Simulation summary

rev-vdW-DF2 predicts that Ta(CH3)2Cl2(ads) on nitrogen-terminated ε-TaN(10-11) (remark: some starts fell apart, so it may be short-lived) has a longest tantalum-chlorine bond length in the adsorbate of 2.74 Å.